Computed values

BLYP+D3 predicts that LiLa2O3H(010) surface (space group Immm, #71) (film thickness 9.3 Å) (remark: doubtful: it includes the strain energy of another functional's geometry) has an E_surf of 1.60 J m-2. r2SCAN predicts that the (11-20) surface of KTlCl2 (space group R3m) (8.7 Å film) has an electron affinity χ of 1.51 eV. PBEsol predicts that the barium strontium gold arsenide BaSrAu2As2 (space group I-4m2, #119) (remark: doubtful: it relaxed to a cell whose proportions differ from the given one's by over 8%) has a mean density of states in a window of roughly ±0.4 eV centred on E_F of 0.258 states/eV per atom. rev-vdW-DF2 predicts that HfTe (space group P4/nmm) has a bulk elastic modulus of 51 GPa. PBEsol gives a neutral native indium interstitial (In_i) in Mg6In8Ga intermetallic (space group R-3, #148) (30-atom supercell) a mean density of states in a window of roughly ±0.4 eV centred on E_F of 0.405 states/eV per atom. r2SCAN gives the (110) surface of YZrZn2 intermetallic (space group Fm-3m, #225) (film thickness 9.6 Å) a mean density of states in a window of roughly ±0.2 eV centred on E_F of 0.922 states/eV per atom. r2SCAN+rVV10 gives substitutional vanadium on the niobium site in NbMoSeTe3 (space group P3m1, #156) (site fraction 1/4) a spin polarization near E_F of -22.83 %. PBEsol predicts that a (110) film of La5ScZn4 (about 8 Å thick) has a mean density of states in a window of roughly ±0.2 eV centred on E_F of 1.157 states/eV per atom. MACE-MPA-0 (machine-learned potential) gives the (100) surface of CaGeO3 perovskite (space group Pnma) (5.3 Å film) an E_surf of 0.86 J m-2. r2SCAN gives a neutral oxygen monovacancy (V_O) in Rb2AsOF5 (space group I4mm, #107) (vs. pure elements, 36 atoms/cell) a formation enthalpy of 1.85 eV. PBEsol gives substitutional carbon on the boron site (C_B) (3-fold site) in uranium iron boride UFe2B6 (space group Immm, #71) (site fraction 1/18) a unit cell dimension a of 3.109 Å, a unit-cell parameter b of 6.005 Å, a lattice constant c of 8.111 Å, a doped-site bond distance d_avg, averaged over the 3 nearest neighbours of 1.658 Å and an atomic volume change ΔΩ/Ω_0 of -0.477 %. r2SCAN gives the cadmium zinc oxide CdZn2O3 (space group I-4m2, #119) a volume per atom of 13.1 Å³/atom.